DFT results

Formula  Method  Remark  E$_a$ from the adsorbed reactant [eV]
surface reaction MoI$_3$_ads → MoI$_2$_ads + I_ads on single-crystal Mo(111)  rev-vdW-DF2  this method missed its lab check  0.34
surface reaction SiICH$_3$_ads → CH$_3$_ads + SiI_ads on Mo$_3$Si(110), Si termination  r2SCAN+rVV10//rev-vdW-DF2  the same calculation in rev-vdW-DF2 missed its lab check  1.53
scission of surface-bound Ir(C2H5)Cl2 into surface-bound IrCl2 and C2H5 on Ir(111)  optB88-vdW//rev-vdW-DF2  the same calculation in rev-vdW-DF2 missed its lab check; only an estimate, as no saddle converged  0.42
elementary step CH$_3$C(CH$_2$)N* + * → CH$_3$C(CH)N* + H* on Al$_3$Ta(110) with Al termination  rev-vdW-DF2  this method missed its lab check  1.36